{"compound": "RbK2P", "space_group": "Fm-3m", "system": "As substituting for P, 1 in 8", "method": "DFT-r2SCAN", "substitution energy E_sub [eV]": -0.48}
{"compound": "Ti2Sn2S5Se3", "space_group": "Cm", "system": "As substituting for S (site 3 of 4), 1 in 10", "method": "DFT-HSE06", "remark": "doubtful: it includes the strain energy of another functional's geometry", "substitution energy E_sub [eV]": 1.82}
{"compound": "CrB-type YSi", "system": "Hf on the Y site (Hf_{Y}), 1 out of 16", "method": "DFT-HSE06", "substitution energy E_sub [eV]": 0.62}
{"compound": "SrPt4As6", "space_group": "C2/c", "system": "Te on the As site (Te_{As}) (site 1 of 3), 1 out of 24", "method": "PET-OMat-S (machine-learned potential)", "substitution energy E_sub [eV]": 0.34}
{"compound": "YCuW2O8", "space_group": "P2/c", "system": "Pb on the Cu site (Pb_{Cu}), 1 out of 4", "method": "DFT-HSE06", "remark": "doubtful: it includes the strain energy of another functional's geometry", "substitution energy E_sub [eV]": 0.86}
{"compound": "Ti2Mo2C3", "space_group": "R-3m", "system": "B on the C site (B_{C}) (next to 6 Ti), 1 out of 12", "method": "DFT-r2SCAN", "substitution energy E_sub [eV]": 1.35}
{"compound": "Hf2MnCo3", "space_group": "R-3m", "system": "Ir on the Co site (Ir_{Co}), 1 out of 12", "method": "DFT-r2SCAN", "substitution energy E_sub [eV]": -1.17}
{"compound": "GeSi7", "space_group": "P2/c", "system": "C substituting for Ge, 1 in 4", "method": "MS-PBEl", "remark": "doubtful: it includes the strain energy of another functional's geometry", "substitution energy E_sub [eV]": 1.20}